Calculated properties

rev-vdW-DF2 run on monoclinic Al7Ti in P2/m, neutral N interstitial, 32-atom cell, Ti-rich growth conditions (remark: doubtful: it includes the strain energy of another functional's geometry) finished: E_form = -1.0 eV
MACE-MPA-0 (machine-learned potential) run on cubic AlCo2Mn in Fm-3m, Ir incorporated on the Co sublattice, 1 out of 16 finished: substitution energy = -0.4 eV
LDA run on Sr6N2OF3 in C2/m finished: density of states within about 0.4 eV of the Fermi energy = 0.252 states/eV per atom
HISS run on Zr4CuC2N in R-3m, (11-20) surface, 6.6 Å film finished: density of states within about 0.2 eV of the Fermi energy = 0.370 states/eV per atom
PBEsol run on tetragonal Al7PSb6 in I-4m2, Zn incorporated on the Al sublattice (site 1 of 4), 1 out of 14 (remark: doubtful) finished: total spin moment per cell = 0.229 μB, largest atomic spin magnetic moment = 0.029 μB
PBEsol run on (100)-oriented orthorhombic Au4GaHf surface in Cmmm, film 9.8 angstroms in thickness finished: work function φ = 4.9 eV
PBEsol run on Y3Au2Ag3 in P-62m, (10-10) surface, 19.1 Å film finished: density of states within about 0.2 eV of the Fermi energy = 0.715 states/eV per atom
PBEsol+SOC run on (0001)-oriented hexagonal Co3Rh surface in P63/mmc, film 4.1 angstroms in thickness finished: density of states within about 0.2 eV of the Fermi energy = 0.898 states/eV per atom, largest atomic spin magnetic moment = 1.838 μB, largest magnitude of the atomic orbital moment μL = 0.092 μB
HSE06 run on Au2Ag in Fddd finished: density of states within about 0.4 eV of the Fermi energy = 0.251 states/eV per atom
r2SCAN run on (100)-oriented orthorhombic AgPt5 surface in Cmmm, film 7.9 angstroms in thickness finished: work function φ = 5.4 eV
LC-ωPBE run on triclinic Ba2LaO6Ru in P-1, Na incorporated on the Ba sublattice, 1 out of 6 (remark: not the ground state; doubtful) finished: calculated largest energy gap near the Fermi level = 5.300 eV
PBEsol run on tetragonal Co8NbW3 in P-4m2 finished: density of states within about 0.4 eV of the Fermi energy = 1.543 states/eV per atom, electron spin polarization in an energy window around EF = -7.15 %, largest atomic spin magnetic moment = 0.271 μB, ΔH_mix relative to NbCo2 (Fd-3m) and WCo2 (Fd-3m) = 5.566 meV atom⁻¹
GW (G0W0@r2SCAN) run on CoI3 in R-3, sheet, 3 layers finished: calculated energy gap = 2.3 eV
rVV10 run on NbSe2 in P-6m2, Sr substituting for Nb (site 1 of 3), 1 in 12 finished: average distance from the dopant site to its 6 nearest neighbors = 3.153 Å, atomic volume change ΔΩ/Ω0 = 5.010 %
HSE06 run on tetragonal Ba5Se4Te in I4/m finished: formation energy = -2.2 eV/atom
r2SCAN run on tetragonal RuTa2 in P4/mmm finished: cell length a = 3.193 Å, c = 9.684 Å, volumetric mass density = 15.57 g/cm^3, average nearest-neighbor distance = 2.762 Å, shortest interatomic distance d_min = 2.727 Å
r2SCAN0 run on orthorhombic Cd4S2SeTe in Amm2 finished: calculated energy gap = 2.1 eV
PET-OMat-S (machine-learned potential) run on Mg3ZnC4N8 in R-3m finished: C44 = 8.01 GPa, maximum zone-centre phonon frequency ω_max of the modelled cell = 2105 1/cm, ΔH_mix relative to MgCN2 (R-3m) and ZnCN2 (R-3m) = -0.019 meV atom⁻¹, Poisson's ratio νH in the Hill approximation = 0.357
r2SCAN+D3(BJ)-ATM run on hexagonal GePt2Sr in P63/mmc finished: formation energy = -0.8 eV/atom
PBEsol+DMFT run on (110)-oriented cubic CrGa2Ir surface in Fm-3m, film 10.7 angstroms in thickness finished: highest long-lived on-site d-electron moment in the paramagnetic (PM) phase = 3.841 μB, maximum short-time (τ = 0) d-shell moment = 4.014 μB
HSE06+D3(BJ) run on triclinic BiGaSb2Te6 in P1, neutral vacancy on the Sb sublattice (site 1 of 2), 30-atom supercell, elemental reference states (remark: doubtful: it includes the strain energy of another functional's geometry) finished: E_form = 1.6 eV
PET-MAD-S 1.6 (machine-learned potential) run on (11-20)-oriented hexagonal STeY2 surface in P63/mmc, film 10.0 angstroms in thickness finished: surface energy γ = 0.9 J/m2
MACE-MPA-0 (machine-learned potential) run on tetragonal MnNb5 in P4/mmm finished: formation energy = 0.0 eV/atom
HSE06 run on ScInGa2N4 in C2/m, Si substituting for Ga, 1 in 8 finished: calculated largest energy gap near the Fermi level = 2.489 eV, calculated E_gap (HOMO-LUMO) = 0.000 eV